revPBE0 gives In2Al4As3P3 (P3m1, trigonal) ((0001) in-plane biaxial strain of -0.75%) a calculated smallest direct gap of 2.636 eV.

LDA gives Bi3S4 (R-3m, rhombohedral) ((0001) in-plane biaxial strain of -1.6%) (remark: doubtful) an energy relative to the unstrained cell of 3.491 meV/atom.

EAM (force field) predicts that TaCo4Cu (F-43m, cubic) has a shear modulus (Hill average) of 64.55 GPa, a Young's modulus (Hill average) of 171.8 GPa, an elastic constant C11 of 232.0 GPa, an elastic constant C12 of 137.5 GPa, an elastic constant C44 of 79.52 GPa and a Poisson's ratio (Hill average) of 0.331.

vdW-DF2 predicts that CsSbTe2 (R3m, rhombohedral) has an elastic constant C33 of 42.97 GPa, an elastic constant C44 of 14.58 GPa, a Poisson's ratio (Hill average) of 0.284, a longitudinal speed of sound in a polycrystal of 2.859 km/s, a transverse speed of sound in a polycrystal of 1.570 km/s and an elastic Debye temperature of 146.7 K.